First-principles data

cubic perovskite Br3CsGe by r2SCAN meta-GGA -> ΔH_f -1.22 eV/atom